Simulation summary

| formula | space group | system | functional | remark | substitution energy [eV] |
|---|---|---|---|---|---|
| B20 NiSi | P213 | Sn_Si defect, on 1 of 16 sublattice sites | DFT-LDA | doubtful: it includes the strain energy of another functional's geometry | 1.56 |